DD-r2SCANH run on Ca2Al2O5 in Ima2, Na substituting for Ca, 1 in 8 finished: computed electronic gap between occupied and empty levels = 0.000 eV
HSE06 run on Sn₃SeTe₂ in P3̄m1, phosphorus-on-selenium substitution (P_Se), substituted fraction x = 1/4 finished: computed electronic gap between occupied and empty levels = 0.000 eV
HSE06 run on In₆P₄AsSb in P3m1, silicon-on-arsenic substitution (Si_As), substituted fraction x = 1/4 finished: computed electronic gap between occupied and empty levels = 0.000 eV
r2SCAN+D3(BJ) run on ZrSnPtSe6 in P3m1, Ga substituting for Pt, 1 in 4 finished: computed electronic gap between occupied and empty levels = 0.000 eV
WC run on Hg6SeTe5 in P2, neutral Te-on-Hg antisite (site 2 of 4), 24-atom cell finished: computed electronic gap between occupied and empty levels = 0.000 eV
DD-r2SCANH run on Rb₂PdF₃Cl in Amm2 finished: computed electronic gap between occupied and empty levels = 6.354 eV
TASK run on Mo3S4 in R-3, In substituting for Mo, 1 in 12 finished: computed electronic gap between occupied and empty levels = 0.000 eV
r2SCAN0 run on stannite-type Cu₂CdSiTe₄, arsenic-on-cadmium substitution (As_Cd), substituted fraction x = 1/4 finished: computed electronic gap between occupied and empty levels = 0.000 eV
B1WC run on PdSi₃P₄ in I4̄2m, neutral phosphorus vacancy (V_P), 32-atom supercell finished: computed electronic gap between occupied and empty levels = 0.000 eV
PBEsol run on Sn₅Ge₇ in P3m1, boron-on-germanium substitution (B_Ge) (site 1 of 7), substituted fraction x = 1/21 finished: computed electronic gap between occupied and empty levels = 0.000 eV
r2SCAN+rVV10 run on ordered Ga₀.₅Al₂.₅N₂P in P3m1 finished: computed electronic gap between occupied and empty levels = 0.000 eV
HSE06 run on CaMnF₆ in R3̄, copper-on-calcium substitution (Cu_Ca), substituted fraction x = 1/4 finished: computed electronic gap between occupied and empty levels = 3.598 eV, net spin magnetic moment per cell = 13 Bohr magnetons, largest on-site spin moment = 2.885 Bohr magnetons
r2SCAN+rVV10+SOC run on SnSi6 in R3m, Ga substituting for Si (site 7 of 12), 2.08% Ga finished: computed electronic gap between occupied and empty levels = 0.000 eV
GFN1-xTB (tight binding) run on ordered Sn₀.₁Si₀.₉ in Cm finished: computed electronic gap between occupied and empty levels = 0.154 eV
HSE06 run on KTlTe₅ in Cm, mercury-on-thallium substitution (Hg_Tl), substituted fraction x = 1/4 finished: computed electronic gap between occupied and empty levels = 0.000 eV
r2SCAN+D3(BJ) run on ordered In₀.₈₇₅Al₀.₁₂₅P₀.₂₅Sb₀.₇₅ in Pm, titanium-on-indium substitution (Ti_In) (site 3 of 7), substituted fraction x = 1/14 finished: computed electronic gap between occupied and empty levels = 0.000 eV